Calculated properties

MoTe2/ZnPS3 bilayer was studied in HSE06 with r2SCAN's spin-orbit shift, where its calculated lower sheet's gap equals 3.430 eV and its calculated upper sheet's gap equals 1.367 eV.
Fm-3m TiN(100) on Pnma PbCl2(100) was studied in r2SCAN+rVV10, where its shortest distance across equals 2.60 Å and its interface dipole equals -1.56 eV.
an InP/In0.375Al0.5Ga0.125As heterostructure on a (001) InP substrate was studied in HSE06+SOC, where its electron barrier from the first layer into the second equals 0.220 eV, its hole barrier from the first layer into the second equals -0.229 eV, its calculated first layer's gap equals 1.384 eV and its calculated second layer's gap equals 1.375 eV.
I4/mcm W5Si3(100) on Pmc21 AlGaN2(010) [wurtzite (10-10)] was studied in r2SCAN+rVV10, where its shortest distance across equals 1.91 Å and its interface dipole equals 0.11 eV.
hexagonal Mn5Ge3(0001) grown on rhombohedral Sb(0001) was studied in r2SCAN+rVV10, where its work of separation equals 1.31 J/m², its shortest distance across equals 2.74 Å and its contact potential equals -0.63 eV.
Within r2SCAN+rVV10, F-43m InAs(110) on Fm-3m CaSe(100) is found to have a work of separation of 0.53 J/m², a shortest distance across of 2.90 Å and an interface dipole of 1.24 eV.
Ni(111) on InTaO4(−111) (wolframite structure) was studied in r2SCAN+rVV10 (remark: this method failed a lab check: a work of adhesion's change between two substrates), where its work of separation equals 1.60 J/m², its work of adhesion (at most twice the metal's surface energy) equals 1.60 J/m² and its contact angle equals 111 degrees.
Within r2SCAN with hybrid band edges, an amorphous Hf0.9Ti0.1O2/4H-SiC stack (remark: a learned potential made the glass; this method failed a lab check: barrier for electrons) is found to have an electron barrier of 0.662 eV.